DFT results

formula & space group & functional & volume per atom [A^3/atom] \\
\hline
Hf$_{3}$MnFe$_{8}$ & P3m1 & r2SCAN meta-GGA & 14 \\